Simulation summary

Q: What does r²SCAN give for Sr₂ErReO₆ (#225)?
A: The average spin moment per Re atom including induced moments is 1.97 Bohr magnetons.